When RbBaSb (rubidium barium antimonide) [#216] is calculated with DFT-HSE06, the calculated bandgap is 1.64 eV.
When PdBi₂O₂S₂ [#71] is calculated with DFT-HSE06, the calculated bandgap is 1.24 eV.
When YHfTaO₆ (yttrium hafnium tantalum oxide) [#2] is calculated with DFT-r2SCAN, the calculated bandgap is 3.65 eV.
When BaCsAsP₆ [#11] is calculated with DFT-HSE06, the calculated bandgap is 2.15 eV.
We ran DD-r²SCANH with spin-orbit coupling on Cs₂CaCl₄ (cesium calcium chloride) [#55] and found that its calculated bandgap is 8.22 eV.
When Tl₂CO₃·H₂O [#8] is calculated with DFT-r2SCAN, the calculated bandgap is 3.20 eV.
When DyRu₂B₂ (dysprosium ruthenium boride) [#70] is calculated with DFT-PBE (remark: 4f levels left out), the calculated bandgap is 0.00 eV.
We ran DFT-HSE06 on CuZn₂GaS₄ (copper zinc gallium sulfide) [#31] and found that its calculated bandgap is 2.73 eV.